Task: estimate the rev-vdW-DF2 result for the O_N defect (site 2 of 2) in trigonal tantalum chromium nitride (TaCrN) [P31m, #157] (1 out of 9) (remark: doubtful: it includes the strain energy of another functional's geometry).
Answer: ΔE_sub -0.44 eV

Task: estimate the HSE06 hybrid DFT result for the C_P defect in rhombohedral Sc8P3S4O [R-3m, #166] (1 out of 6).
Answer: ΔE_sub 1.19 eV

Task: estimate the HSE06 hybrid DFT result for Mn substituting for Mg (8-fold site) in Mg4Sc5Au [P4/mmm] (1 in 16) (remark: doubtful: it includes the strain energy of another functional's geometry).
Answer: ΔE_sub 1.51 eV

Q: What does PET-OMat-S (machine-learned potential) give for the Zn_Pd defect (site 4 of 4) in tetragonal Nb2Pd9In intermetallic [P4/mmm, #123] (1 out of 18)?
A: The ΔE_sub is 0.78 eV.

Task: estimate the HSE06 hybrid DFT result for the Pt_Si defect (site 3 of 3) in β′-Mg9Si5 (1 out of 10).
Answer: ΔE_sub -1.30 eV

Task: estimate the SCAN result for the Cd_Hg defect in cubic Ca2HgSn intermetallic [Fm-3m, #225] (1 out of 8) (remark: doubtful: it includes the strain energy of another functional's geometry).
Answer: ΔE_sub 0.56 eV

Task: estimate the MS-PBEl result for the Ge_In defect (next to 4 Sb) in orthorhombic In5P2AsSb2 [F222, #22] (1 out of 15) (remark: doubtful: it includes the strain energy of another functional's geometry).
Answer: ΔE_sub 0.89 eV

Task: estimate the PET-OMat-S (machine-learned potential) result for the Sn_Si defect in tetragonal vanadium silicide (VSi2) [I4/mmm, #139] (1 out of 18).
Answer: ΔE_sub 1.99 eV

Task: estimate the r2SCAN+SOC result for the Ga_Al defect (site 1 of 2) in orthorhombic Nb12MoAl3 intermetallic [Pmmm, #47] (1 out of 6).
Answer: ΔE_sub -0.07 eV

Task: estimate the HSE06 hybrid DFT result for the Cd_Pd defect (next to 4 Hf and 8 Pd) in tetragonal ScHfPd6 intermetallic [P4/mmm, #123] (1 out of 24) (remark: doubtful).
Answer: ΔE_sub 1.02 eV

Task: estimate the HSE06 hybrid DFT result for the Pt_Pd defect in tetragonal PdCuZn2 intermetallic [P4/mmm, #123] (1 out of 8).
Answer: ΔE_sub -0.09 eV

Q: What does r2SCAN meta-GGA give for Gd substituting for Y in LaYP2 [P4/mmm] (1 in 8)?
A: The ΔE_sub is 0.14 eV.

Task: estimate the PET-OMat-S (machine-learned potential) result for the Hf_Nb defect (site 1 of 2) in trigonal zirconium niobium tungsten nitride (ZrNb2WN4) [P3m1, #156] (1 out of 8).
Answer: ΔE_sub -1.43 eV

Q: What does vdW-DF3-opt1 give for the Cl_S defect in orthorhombic W2STe3 [Pmn21, #31] (1 out of 4) (remark: doubtful: it includes the strain energy of another functional's geometry)?
A: The ΔE_sub is 1.39 eV.

Q: What does MS-PBEl give for the Si_O defect in hexagonal perovskite NiBaO3 (1 out of 18) (remark: doubtful: it includes the strain energy of another functional's geometry)?
A: The ΔE_sub is 1.21 eV.

Q: What does r2SCAN meta-GGA give for the Pb_Ge defect in tetragonal PtCaGeSi2 [I4mm, #107] (1 out of 9)?
A: The ΔE_sub is 1.17 eV.

Task: estimate the r2SCAN meta-GGA result for Li substituting for Pb (site 3 of 4) in Pb8S6SeTe [P2/m] (1 in 16).
Answer: ΔE_sub -0.40 eV

Q: What does r2SCAN meta-GGA give for the Hf_Ta defect (site 2 of 3) in monoclinic Ta2NbW3 intermetallic [C2/m, #12] (1 out of 12)?
A: The ΔE_sub is 0.77 eV.

Q: What does DFT-LDA give for the P_C defect (site 2 of 2) in cubic Si8C7Ge [F-43m, #216] (1 out of 28) (remark: doubtful: it includes the strain energy of another functional's geometry)?
A: The ΔE_sub is 0.53 eV.

Q: What does OFR2 give for the Hf_Y defect (next to 12 Si) in hexagonal yttrium rhodium silicide (Y2RhSi3) [P63/mmc, #194] (1 out of 8) (remark: doubtful: it includes the strain energy of another functional's geometry)?
A: The ΔE_sub is 1.09 eV.

Task: estimate the DFT (PBEsol) result for Mg substituting for Rh (12-fold site) in Rh2Al5 [P63/mmc] (1 in 8).
Answer: ΔE_sub 3.87 eV

Q: What does DFT-LDA give for Ge substituting for Si in Hg4SiSe6 [Cc] (1 in 4) (remark: doubtful: it includes the strain energy of another functional's geometry)?
A: The ΔE_sub is 0.75 eV.

Q: What does DFT (PBEsol) give for the Hg_Sb defect in orthorhombic CuSbSnS4 [Imma, #74] (1 out of 4)?
A: The ΔE_sub is 0.40 eV.

Task: estimate the HSE06 hybrid DFT result for the C_B defect in tetragonal niobium ruthenium boride (Nb2RuB2) [P4/mnc, #128] (1 out of 16).
Answer: ΔE_sub 1.56 eV